## α-cristobalite SiO2(101) slab bearing 4.9 single silanols (≡Si-OH) per square nanometer of surface, band of the symmetric C-H stretch of CH3 bonded to Si (3 modes per cell) at the reacting site before the step O-SiMe3* + SiH2(NEt2)2 → O-SiH2(NEt2)* + SiMe3(NEt2) (earlier: SiMe3(NMe2) binds at O-H and loses NMe2 as HNMe2), 1.6 nm² cell
r2SCAN+rVV10 results
average length of the bonds undergoing the stretching vibration: 1.095 Å
bond-parallel Cartesian force constant k_∥ between the two bonded atoms: 30.0 eV/Å²

## amorphous InGaZnO4 with a surface OH density of 6.9 nm⁻², band of the Si-O stretch of O bonded to Ga and Si (mixed with the Ga-O stretch of O bonded to Ga and Si; one mode per cell) at the reacting site before the step O-H* + O-SiMe2(NMe2)* → (O)2SiMe2* + HNMe2 (earlier: SiMe2(NMe2)2 binds at O-H and loses NMe2 as HNMe2), 1.2 nm² cell
rev-vdW-DF2 results
remark: one small patch, and a learned potential made the glass
average length of the bonds undergoing the stretching vibration: 1.639 Å

## Ge(100)-(2×1), with one OH and one H on each dimer, and every OH on the same side of the row, band of the N-C stretch of CH3 bonded to N (mixed with the C-C stretch of CH3 bonded to C; the lower in wavenumber of 2 such; one mode per cell) at the reacting site after the step O-H* + Hf(NEtMe)4 → O-Hf(NEtMe)3* + HNEtMe, 1.3 nm² cell
r2SCAN+rVV10 results
remark: the product may have lower forms
average length of the bonds undergoing the stretching vibration: 1.453 Å
bond-parallel Cartesian force constant k_∥ between the two bonded atoms: 19.2 eV/Å²
fraction of the band's vibrational character from the assigned motion: 43 %

## Si(100)-(2×1), with one OH and one H on each dimer, and every OH on the same side of the row, band of the Hf-N stretch of N bonded to two C and Hf (3 modes per cell) at the reacting site after the step O-H* + Hf(NEtMe)4 → O-Hf(NEtMe)3* + HNEtMe, 1.2 nm² cell
GGA-PBEsol results
remark: the product may have lower forms
average length of the bonds undergoing the stretching vibration: 2.038 Å

## β-Si3N4(0001) with 6.0 NH2/nm² and 6.0 NH/nm², band of the Si-N stretch of NH2 bonded to Si (mixed with the motion of the slab's own bonds; one mode per cell) at the reacting site before the step N-H* + SiHCl3 → N-SiHCl2* + HCl, 1.5 nm² cell
rev-vdW-DF2 results
average length of the bonds undergoing the stretching vibration: 1.741 Å

## O/Ir(111) at θ = 1/4 ML, fcc hollow sites, (2×2), band of the C-C stretch of CH bonded to two C and Ru (mixed with the bend of CH bonded to two C and Ru; the higher in wavenumber of 2 such; 2 modes per cell) at the reacting site after the step RuCp2 → Ru(C5H5)* + C5H5*, 1.0 nm² cell
GGA-PBEsol results
remark: the product may have lower forms
average length of the bonds undergoing the stretching vibration: 1.432 Å

## hydroxylated (-111) face of monoclinic-phase HfO2 with singly coordinated OH at 2.3 nm⁻² and bridging OH at 2.3 nm⁻², band of the Hf-F stretch of F bonded to Hf and Mo (3 modes per cell) at the reacting site after the step O-H* + MoF6 → O-MoF5* + HF, 1.3 nm² cell
rev-vdW-DF2 results
remark: other bonds also changed, which the equation doesn't show; the product may have lower forms
average length of the bonds undergoing the stretching vibration: 2.105 Å

## uncovered (0001) face of ruthenium, band of the antisymmetric Ru-C stretch of CH2 bonded to three Ru (the lower in wavenumber of 2 such; one mode per cell) at the reacting site after the step Me* → CH2* + H* (earlier: Me is adsorbed alone), 1.0 nm² cell
rev-vdW-DF2 results
remark: the product may have lower forms
average length of the bonds undergoing the stretching vibration: 2.148 Å